Computed values

Calculations on a bismuth-for-lead substitution (Bi_Pb) (next to 6 Te) in Sn3Pb3SeTe5 (space group #10) (1 in every 6 substituted) with MACE-MPA-0 (machine-learned potential) yield a substitution energy of 0.4 eV.